the aqueous species Ge(C₂H₃O₂)₂(OH)₃⁻ (trigonal bipyramidal, singlet, ligand bound by 2 carboxyl O; ligand, in any protonation state: acetate) was studied in B3LYP-D4/C-PCM with no outer waters, where its shortest bond length from Ge to the ligand's carboxyl O equals 1.918 Å, its longest bond length from Ge to the ligand's carboxyl O equals 2.029 Å, its shortest bond length from Ge to hydroxide equals 1.785 Å and its longest bond length from Ge to hydroxide equals 1.798 Å.